monoclinic As2Se3 (P21/c), tantalum replacing arsenic (TaAs), site 4e (3 × Se, mean bond length 2.42 Å); r²SCAN+rVV10 (remark: this charge state isn't settled); closest tantalum–selenium distance, charge state +2 2.36 Å; Ta dopant offset from the lattice site at q = +2 0.68 Å; closest tantalum–selenium distance, charge state +1 2.40 Å; Ta dopant offset from the lattice site at q = +1 0.60 Å; closest tantalum–selenium distance, charge state -1 2.41 Å; Ta dopant offset from the lattice site at q = -1 0.96 Å